{"formula": "intermetallic Mg₃Pd₄Al₂", "sg": "#164", "case": "(101̄1) surface plane, 10.3 Å thick", "xc": "r2SCAN", "mean distance to the nearest neighbour [Å]": 2.588, "distance between the film's outermost nuclei [Å]": 9.672, "shortest distance between two atoms [Å]": 2.470}
{"formula": "intermetallic TaWMo₆", "sg": "#123", "case": "neutral Mo vacancy (site 1 of 3), 32-atom supercell", "xc": "PBEsol", "density of states within about 0.4 eV of the Fermi level [states/eV per atom]": 0.614}